First-principles data

Task: estimate the r²SCAN result for an In atom (bonded to 6 O at 2.06 to 2.33 Å) in InGaZnO4 in the amorphous phase (defect-free, quenched sample 8) (remark: such values missed their lab check, which had only other elements; a learned potential made the glass).
Answer: C_Q (e²qQ/h) of ¹¹⁵In -243 MHz and quadrupolar asymmetry parameter η_Q 0.77

Task: estimate the LAK on r2SCAN geometries result for an In atom (bonded to 6 O at 2.08 to 2.40 Å) in amorphous In-Ga-Zn oxide (In:Ga:Zn = 2:1:2) (defect-free, quenched sample 2) (remark: such values missed their lab check, which had only other elements; a learned potential made the glass).
Answer: C_Q (e²qQ/h) of ¹¹⁵In 253 MHz

Task: estimate the HSE06 on r2SCAN geometries result for an In atom (bonded to 5 O; to 6 O without the defect; 3.49 Å from the defect) at an O vacancy holding two H (charge 0; as two H on metals; the missing O was bonded to 1 In, 1 Ga and 2 Zn; nearest metals Zn at 1.9 Å, Ga at 1.9 Å, Zn at 2.2 Å, In at 2.8 Å and Ga at 3.4 Å) in amorphous In-Ga-Zn oxide (In:Ga:Zn = 3:1:2) (remark: such values missed their lab check, which had only other elements; a learned potential made the glass).
Answer: C_Q (e²qQ/h) of ¹¹⁵In 336 MHz

Task: estimate the LAK on r2SCAN geometries result for an In atom (bonded to 6 O; 3.99 Å from the defect) at an O vacancy (charge 0; the missing O was bonded to 2 In and 2 Ga; nearest metals In at 2.0 Å, In at 2.0 Å, Ga at 2.1 Å, Ga at 2.5 Å and Ga at 3.1 Å) in In-Ga-O in the amorphous phase (In:Ga at. ratio 1:5) (remark: such values missed their lab check, which had only other elements; a learned potential made the glass).
Answer: C_Q (e²qQ/h) of ¹¹⁵In -113 MHz

Q: What does LAK on r2SCAN geometries give for an In atom (bonded to 5 O at 2.00 to 2.63 Å) in amorphous oxide with a metal composition of In:Ga:Zn = 4:1:1 (defect-free, quenched sample 2) (remark: such values missed their lab check, which had only other elements; a learned potential made the glass)?
A: The C_Q (e²qQ/h) of ¹¹⁵In is 168 MHz.

Task: estimate the LAK on r2SCAN geometries result for an In atom (bonded to 6 O; 3.93 Å from the defect) at an O vacancy holding one H (charge +1; as H on metal; the missing O was bonded to 3 In; nearest metals In at 2.1 Å, In at 2.3 Å, In at 2.5 Å, In at 3.1 Å and In at 3.2 Å) in In-Zn-O in the amorphous phase (In:Zn at. ratio 5:1) (remark: such values missed their lab check, which had only other elements; a learned potential made the glass).
Answer: C_Q (e²qQ/h) of ¹¹⁵In 93 MHz

Task: estimate the LAK on r2SCAN geometries result for an In atom (bonded to 6 O; 2.56 Å from the defect) at interstitial H (charge +1; as a hydroxyl; nearest metals Zn at 2.2 Å, In at 2.6 Å, In at 2.7 Å, In at 2.8 Å and In at 2.9 Å) in amorphous oxide with a metal composition of In:Ga:Zn = 10:1:1 (remark: such values missed their lab check, which had only other elements; a learned potential made the glass).
Answer: C_Q (e²qQ/h) of ¹¹⁵In 196 MHz

Q: What does r²SCAN give for an In atom (bonded to 5 O at 2.07 to 2.26 Å) in amorphous oxide with a metal composition of In:Ga:Zn = 3:1:1 (defect-free, quenched sample 4) (remark: such values missed their lab check, which had only other elements; a learned potential made the glass)?
A: The C_Q (e²qQ/h) of ¹¹⁵In is -146 MHz and the quadrupolar asymmetry parameter η_Q is 0.67.

Task: estimate the r²SCAN result for an In atom (bonded to 6 O at 2.12 to 2.39 Å) in In-Ga-O in the amorphous phase (In:Ga at. ratio 1:1) (defect-free, quenched sample 2) (remark: such values missed their lab check, which had only other elements; a learned potential made the glass; the sign means little, as η is near 1).
Answer: C_Q (e²qQ/h) of ¹¹⁵In 191 MHz and quadrupolar asymmetry parameter η_Q 0.94

Task: estimate the HSE06 on r2SCAN geometries result for an In atom (bonded to 5 O; 3.92 Å from the defect) at an O vacancy (charge 0; the missing O was bonded to 1 In, 1 Ga and 1 Zn; nearest metals Ga at 1.5 Å, In at 1.9 Å, Zn at 2.5 Å, Ga at 3.4 Å and Zn at 3.5 Å) in amorphous oxide with a metal composition of In:Ga:Zn = 2:1:1 (remark: such values missed their lab check, which had only other elements; a learned potential made the glass; the sign means little, as η is near 1).
Answer: C_Q (e²qQ/h) of ¹¹⁵In 208 MHz

Q: What does r²SCAN give for an In atom (bonded to 5 O at 2.01 to 2.32 Å) in amorphous In-Ga-Zn oxide (In:Ga:Zn = 2:1:3) (defect-free, quenched sample 2) (remark: such values missed their lab check, which had only other elements; a learned potential made the glass)?
A: The C_Q (e²qQ/h) of ¹¹⁵In is 258 MHz and the quadrupolar asymmetry parameter η_Q is 0.75.

Task: estimate the r²SCAN result for an In atom (bonded to 6 O; 2.91 Å from the defect) at interstitial H (charge +1; as a hydroxyl; nearest metals In at 2.5 Å, In at 2.6 Å, In at 2.8 Å, In at 2.9 Å and In at 2.9 Å) in In-Ga-O in the amorphous phase (In:Ga at. ratio 3:1) (remark: such values missed their lab check, which had only other elements; a learned potential made the glass).
Answer: C_Q (e²qQ/h) of ¹¹⁵In 141 MHz and quadrupolar asymmetry parameter η_Q 0.79

Q: What does r²SCAN give for an In atom (neighbours O at 2.04, 2.06, 2.06 and 2.06 Å; nearest metal Zn at 3.08 Å; 2.31 Å from the defect) at an O vacancy (charge +2; the missing O was bonded to 2 In and 2 Zn; nearest metals In at 2.2 Å, Zn at 2.2 Å, Zn at 2.2 Å, In at 2.3 Å and Zn at 3.6 Å) in amorphous oxide with a metal composition of In:Ga:Zn = 5:1:6 (remark: such values missed their lab check, which had only other elements; a learned potential made the glass; includes a lasting rearrangement of the glass)?
A: The C_Q (e²qQ/h) of ¹¹⁵In is 246 MHz and the quadrupolar asymmetry parameter η_Q is 0.47.

Q: What does HSE06 on r2SCAN geometries give for an In atom (bonded to 4 O; to 5 O without the defect; 2.13 Å from the defect) at an O vacancy (charge 0; the missing O was bonded to 3 In; nearest metals In at 1.4 Å, In at 2.1 Å, In at 2.4 Å, In at 3.3 Å and In at 3.3 Å) in In-Zn-O in the amorphous phase (In:Zn at. ratio 2:1) (remark: such values missed their lab check, which had only other elements; a learned potential made the glass; the sign means little, as η is near 1)?
A: The C_Q (e²qQ/h) of ¹¹⁵In is -140 MHz.

Q: What does LAK on r2SCAN geometries give for an In atom (bonded to 5 O; 2.50 Å from the defect) at an O vacancy holding two H (charge +2; as one H on metal and a hydroxyl; the missing O was bonded to 2 In and 2 Ga; nearest metals Ga at 1.8 Å, Ga at 2.2 Å, In at 2.4 Å, In at 2.5 Å and Zn at 3.5 Å) in amorphous oxide with a metal composition of In:Ga:Zn = 4:2:3 (remark: such values missed their lab check, which had only other elements; a learned potential made the glass)?
A: The C_Q (e²qQ/h) of ¹¹⁵In is -112 MHz.

Task: estimate the HSE06 on r2SCAN geometries result for an In atom (bonded to 6 O; 3.46 Å from the defect) at an O vacancy (charge 0; the missing O was bonded to 1 Ga and 3 Zn; nearest metals Zn at 1.5 Å, Zn at 1.6 Å, Zn at 1.6 Å, Ga at 2.7 Å and In at 3.5 Å) in amorphous oxide with a metal composition of In:Ga:Zn = 1:2:1 (remark: such values missed their lab check, which had only other elements; a learned potential made the glass; the sign means little, as η is near 1).
Answer: C_Q (e²qQ/h) of ¹¹⁵In -103 MHz

Q: What does HSE06 on r2SCAN geometries give for an In atom (neighbours O at 2.02, 2.06 and 2.06 Å; H at 1.79 Å; nearest metal Ga at 3.16 Å; 1.79 Å from the defect) at an O vacancy holding two H (charge 0; as two H on metals; the missing O was bonded to 1 In, 1 Ga and 2 Zn; nearest metals In at 1.9 Å, Zn at 2.4 Å, Zn at 2.4 Å, Ga at 2.7 Å and Zn at 3.4 Å) in amorphous oxide with a metal composition of In:Ga:Zn = 1:1:2 (remark: such values missed their lab check, which had only other elements; a learned potential made the glass; includes a lasting rearrangement of the glass)?
A: The C_Q (e²qQ/h) of ¹¹⁵In is -202 MHz and the quadrupolar asymmetry parameter η_Q is 0.78.

Task: estimate the HSE06 on r2SCAN geometries result for an In atom (bonded to 6 O at 2.07 to 2.31 Å) in amorphous oxide with a metal composition of In:Ga:Zn = 5:1:3 (defect-free, quenched sample 1) (remark: such values missed their lab check, which had only other elements; a learned potential made the glass).
Answer: C_Q (e²qQ/h) of ¹¹⁵In 227 MHz

Q: What does LAK on r2SCAN geometries give for an In atom (bonded to 5 O and 1 H; to 5 O without the defect; 1.92 Å from the defect) at interstitial H (charge -1; as H on metal; nearest metals In at 1.9 Å, In at 1.9 Å, Zn at 2.7 Å, In at 3.2 Å and In at 3.3 Å) in amorphous oxide with a metal composition of In:Ga:Zn = 3:2:1 (remark: such values missed their lab check, which had only other elements; a learned potential made the glass; usually not the lowest form at this charge)?
A: The C_Q (e²qQ/h) of ¹¹⁵In is 189 MHz.

Task: estimate the r²SCAN result for an In atom (bonded to 5 O; 3.67 Å from the defect) at interstitial H (charge -1; as a hydroxyl; nearest metals In at 2.9 Å, In at 2.9 Å, In at 2.9 Å, In at 3.0 Å and In at 3.0 Å) in In2O3 in the amorphous phase (remark: such values missed their lab check, which had only other elements; a learned potential made the glass; it may ionize in a larger cell; metals trap two of the electrons, and in HSE06 such forms are almost never as stable as charge +1; includes a lasting rearrangement of the glass).
Answer: C_Q (e²qQ/h) of ¹¹⁵In 120 MHz and quadrupolar asymmetry parameter η_Q 0.25

Q: What does HSE06 on r2SCAN geometries give for an In atom (bonded to 5 O; 2.60 Å from the defect) at interstitial H (charge +1; as a hydroxyl; nearest metals Zn at 2.4 Å, Zn at 2.5 Å, In at 2.6 Å, Zn at 2.7 Å and Zn at 3.0 Å) in amorphous oxide with a metal composition of In:Ga:Zn = 1:3:2 (remark: such values missed their lab check, which had only other elements; a learned potential made the glass)?
A: The C_Q (e²qQ/h) of ¹¹⁵In is -279 MHz.

Q: What does LAK on r2SCAN geometries give for an In atom (bonded to 6 O at 2.09 to 2.33 Å) in amorphous In-Ga-Zn oxide (In:Ga:Zn = 2:2:1) (defect-free, quenched sample 3) (remark: such values missed their lab check, which had only other elements; a learned potential made the glass)?
A: The C_Q (e²qQ/h) of ¹¹⁵In is -148 MHz.

Task: estimate the HSE06 on r2SCAN geometries result for an In atom (bonded to 5 O at 2.06 to 2.24 Å) in In-Ga-O in the amorphous phase (In:Ga at. ratio 1:2) (defect-free, quenched sample 2) (remark: such values missed their lab check, which had only other elements; a learned potential made the glass).
Answer: C_Q (e²qQ/h) of ¹¹⁵In 122 MHz

Q: What does LAK on r2SCAN geometries give for an In atom (bonded to 6 O; 3.37 Å from the defect) at interstitial H (charge -1; as H on metal; nearest metals Zn at 1.6 Å, Zn at 1.9 Å, In at 2.9 Å, Zn at 3.0 Å and Zn at 3.0 Å) in In-Zn-O in the amorphous phase (In:Zn at. ratio 1:3) (remark: such values missed their lab check, which had only other elements; a learned potential made the glass; usually not the lowest form at this charge)?
A: The C_Q (e²qQ/h) of ¹¹⁵In is 267 MHz.

Q: What does HSE06 on r2SCAN geometries give for an In atom (bonded to 5 O; 3.77 Å from the defect) at an O vacancy holding one H (charge -1; as H on metal; the missing O was bonded to 1 Ga and 3 Zn; nearest metals Ga at 1.7 Å, Zn at 2.0 Å, Zn at 2.7 Å, Zn at 3.1 Å and Zn at 3.2 Å) in amorphous In-Ga-Zn oxide (In:Ga:Zn = 1:3:6) (remark: such values missed their lab check, which had only other elements; a learned potential made the glass; it may ionize in a larger cell; metals trap two of the electrons, and in HSE06 such forms are almost never as stable as charge +1)?
A: The C_Q (e²qQ/h) of ¹¹⁵In is -192 MHz.

Q: What does HSE06 on r2SCAN geometries give for an In atom (bonded to 5 O at 2.08 to 2.27 Å) in In-Ga-O in the amorphous phase (In:Ga at. ratio 2:1) (defect-free, quenched sample 1) (remark: such values missed their lab check, which had only other elements; a learned potential made the glass)?
A: The C_Q (e²qQ/h) of ¹¹⁵In is 207 MHz.